First-principles data

tetragonal NbV2Mn6 intermetallic (space group I4/mmm, tetragonal), (110) facet
functional: r²SCAN
surface energy σ: 1.96 J/m²

Co2FeAl (space group Fm-3m), double counting: fixed, bands: r2scan, kelvin: 600
functional: r2SCAN+DMFT at 600 K with a fixed double counting
relative DMFT spectral weight of the magnetic ions at the poorer gap edge (taken as 0 for no gap or a gap set by a wide band): 0.00 %
DMFT average long-lived local moment per Fe atom: 2.54 μB

monoclinic lanthanum scandium indium nitride (LaSc3InN5) (space group Cm, monoclinic)
functional: r²SCAN
ρ: 5.77 g/cm^3
decomposition energy ΔE_d (compound minus competing phases): 145 meV/atom
energy of cohesion: 5.72 eV per atom

Zr2Ta2C3 (space group R-3m), no spin
functional: r²SCAN
average volume per atom: 13.4 Å3/atom

hexagonal silver indium sulfide (AgInS2) (space group P63mc, hexagonal)
functional: r²SCAN
shear modulus G: 18 GPa
modulus of elasticity: 50 GPa

hexagonal calcium vanadium oxide (Ca5V3O13) (space group P63/m, hexagonal)
functional: r²SCAN
largest atomic magnetic moment: 0.88 μB
saturation magnetic polarisation J_s: 0.00 T
min(E_non-FM) − E_FM: -12 meV per magnetic atom

monoclinic manganese zirconium nitride (MnZr3N5) (space group C2/m, monoclinic)
functional: r²SCAN
largest atomic magnetic moment: 3.21 μB
saturation magnetic polarisation J_s: 0.00 T
spin polarization ratio at the Fermi energy (absolute value): 0.00 %
min(E_non-FM) − E_FM: -45 meV per magnetic atom

cubic manganese silicide (Mn3Si) (space group Pm-3n, cubic), double counting: fixed, bands: pbesol, kelvin: 600
functional: PBEsol+DMFT at 600 K with a fixed double counting, paramagnetic
calculated paramagnetic-phase band gap from dynamical mean-field theory: 0.0 eV
long-time local moment from DMFT: 2.01 μB
largest single-axis instantaneous local moment from dynamical mean-field theory: 2.73 μB
measured: Mn3Si (Fm-3m): band gap 0 eV (metallic, no gap)

orthorhombic LiO4PV (space group Pnma, orthorhombic)
functional: r2SCAN+U
net spin moment: 0.00 μ_B/atom

monoclinic niobium vanadium antimonide (NbVSb4) (space group Cm, monoclinic)
functional: r²SCAN
bulk modulus B: 93 GPa

monoclinic vanadium zinc carbide (VZnC) (space group C2/m, monoclinic)
functional: r²SCAN
ΔE_f: -0.32 eV per atom

MnInSi (space group P4/nmm)
functional: r²SCAN
calculated VBM–CBM gap: 0.00 eV

orthorhombic yttrium copper oxide (YCuO3) (space group Pnma, orthorhombic)
functional: SCAN
net spin moment: 0.00 μ_B/atom

cubic As3SbTh3 (space group P213, cubic)
functional: r2SCAN+rVV10, Reuss's bound at 300 K
r2SCAN Reuss-averaged bulk modulus at 300 K: 94.1 GPa

Y2Cu2MgS5 (space group Cmcm)
functional: r²SCAN
ΔE_f: -1.59 eV per atom

orthorhombic CaCr2Bi2 intermetallic (space group Pmma, orthorhombic)
functional: r²SCAN
average volume per atom: 23.8 Å3/atom